## amorphous In-Ga-Zn oxide (In:Ga:Zn = 1:3:2), O atom (bonded to 2 Ga and 1 Zn; 3.63 Å from the defect) at an O vacancy holding one H (charge -1; as H on metal; the missing O was bonded to 2 Ga and 1 Zn; nearest metals Ga at 1.5 Å, Ga at 1.6 Å, Zn at 2.0 Å, Ga at 3.5 Å and Zn at 3.5 Å)
LAK on r2SCAN geometries results
remark: such values missed their lab check; a learned potential made the glass; metals trap two of the electrons, and in HSE06 such forms are almost never as stable as charge +1
quadrupole coupling C_Q of ¹⁷O: 5.36 MHz

## Mo((CH$_{3}$)$_{3}$CN)2(N(CH$_{3}$)$_{2}$)2* → Mo((CH$_{3}$)$_{3}$CN)(N(CH$_{3}$)$_{2}$)2* + (CH$_{3}$)$_{3}$CN* on Mo(321) at an B precoverage of 16.2 nm⁻², 1.67 nm² cell
harmonic transition-state theory on r2SCAN+rVV10//rev-vdW-DF2 results
remark: the same calculation in rev-vdW-DF2 missed its lab check on clean surfaces' barriers; an adsorbed state may be short-lived; the barrier may be far too high, as the path may not begin at the reactant's lowest pose; the surface itself rearranges; only an estimate, as no saddle converged; may be too fast, as any rise to the separated fragments isn't counted
log10 of the forward rate constant in s⁻¹ (200 °C): 2.9
log10 of the forward rate constant in s⁻¹ (300 °C): 4.6
log10 of the forward rate constant in s⁻¹ (400 °C): 5.7

## Pca2₁ ZrO$_{2}$ with 3.12% Be on cation sites, compensated by vacancies on 1.56% of O sites, (001) film at -2% biaxial strain, one quasi-random Zr31BeO63 cell, uniform polarization reversal with the polar and spacer layers swapping roles
r2SCAN+rVV10 results
remark: this method missed its lab check; real films switch at far lower fields
intrinsic coercive field from the path's steepest slope (forward): 7.3 MV/cm
intrinsic coercive field from the path's steepest slope (backward): 8.3 MV/cm

## thermal atomic layer deposition of W on W(110) using WBr5, O2 and NH3, pulsed in that order, doses: 10 Pa for 2 s then 100 Pa for 10 s then 100 Pa for 10 s, with 5 s purges
a mean-field microkinetic model on r2SCAN+rVV10//rev-vdW-DF2 (worse than guessing on published processes) results
remark: this model missed its lab check; saturation is unsure, as dense layers rebuild the surface; no growth of W, with solid W17O47 favoured; that may be false, as this functional puts deposition too far uphill
net W growth per cycle (100 °C): 0.00 atoms/nm²
net W growth per cycle (200 °C): 0.00 atoms/nm²
net W growth per cycle (300 °C): 0.00 atoms/nm²
net W growth per cycle (400 °C): 0.00 atoms/nm²

## WSSe bilayer sliding from AbA BcB to AbA CaC stacking, lower layer S-W-Se and upper layer Se-W-S from the bottom, at -2% biaxial strain, sites lettered from the bottom, anions in capitals
rev-vdW-DF2 results
remark: not checked against measurements
lattice constant (fixed at the lone layer's with this strain): 3.169 Å
change in the electrostatic potential step (vacuum above minus below): 62.5 mV
switchable 2D polarization (half the magnitude of the change in the vertical dipole per area): 0.277 pC/m
2D elastic constant C11 of one layer: 160.3 N/m
2D elastic constant C12 of one layer: 30.1 N/m

## reaction SiI$_{3}$N(C(CH$_{3}$)(NCH$_{3}$))(CH$_{3}$)* → SiI$_{2}$N(C(CH$_{3}$)(NCH$_{3}$))(CH$_{3}$)* + I* on Ni/Si-terminated NiSi(010) (axes b < a < c)
harmonic transition-state theory on rev-vdW-DF2 results
remark: this method missed its lab check on barriers
log10 of the backward rate constant in s⁻¹ (300 °C, per site at unit coverages): -3.1
log10 of the reaction probability per collision from the gas (300 °C): 0.0

## bare Co(0001), ordered monolayer of the thiol C6H5F9S (R-SH → RS* + ½ H2, R = 1H,1H,2H,2H-perfluorohexyl), 2.72 molecules per nm², 1 per cell
rev-vdW-DF2 results
number of gauche bonds in the tails: 0 per cell
mean number of bonds to the surface: 3 per molecule
mean bond length from the molecule's S to the surface's Co: 2.21 Å

## hexagonal La$_{2}$O$_{3}$, Al$_\text{La}$-Ge$_\text{La}$ pair, charge -3, atom: O with 1 Al at 1.80 Å and 3 La at 2.51 to 2.62 Å, 1.8 Å from the defect
r²SCAN results
Bader charge of O (ground state): -1.54 e
change in the Bader charge of O (from the perfect crystal): -0.17 e

## Ru2 supported on trimethylsilylated α-cristobalite SiO$_{2}$(101) with OSiMe3 and OH surface densities of 2.4 and 2.4 nm⁻², respectively, lowest form found, unreacted with the surface
rev-vdW-DF2 results
remark: the same calculation in r2SCAN+rVV10 missed its lab check; may include a change of the surface itself; an atom lies within the surface; rests on an intact structure that is metastable against reacting with the surface; the flat form isn't level
binding energy per atom against isolated adatoms (positive if bound): 1.33 eV
energy to detach one atom as an isolated adatom: 2.66 eV
energy per atom relative to the bulk metal: 4.76 eV
binding energy per atom against free atoms (positive if bound): 2.40 eV

## pristine m-ZrO$_{2}$(-111) surface, band of the symmetric N-C stretch of CH3 bonded to N (one mode per cell) at the reacting site after the step SiMe3(NMe2) → SiMe3* + NMe2*, 1.3 nm² cell
rev-vdW-DF2 results
remark: the product may have lower forms
mean length of the stretching bonds: 1.477 Å

## In$_{2}$O$_{3}$ with an amorphous structure, In atom (neighbours O at 2.15, 2.20, 2.26, 2.32 and 2.38 Å; H at 1.80 Å; nearest metal In at 3.33 Å; 1.8 Å from the defect) at an O vacancy holding one H (charge +1; as H on metal; the missing O was bonded to 4 In; nearest metals In at 2.0 Å, In at 2.4 Å, In at 2.5 Å, In at 2.6 Å and In at 3.4 Å)
HSE06 on r2SCAN geometries results
remark: such values missed their lab check, which had only other elements; a learned potential made the glass
quadrupole coupling C_Q of ¹¹⁵In: -344 MHz
field-gradient asymmetry η: 0.57

## tetragonal WSi$_{2}$ [I4/mmm, no. 139], vacancy-mediated migration of palladium, on W's site, paired with a vacancy of W, rich limits set by the pure elements or spontaneous vacancies, ignoring other compounds
r²SCAN results
remark: this method missed its lab check; may not be converged with the cell's size; an upper bound; diffusion in real samples may be far faster
activation energy of diffusion with equilibrium vacancies (W-rich): 9.82 eV
activation energy of diffusion with equilibrium vacancies (Si-rich): 8.89 eV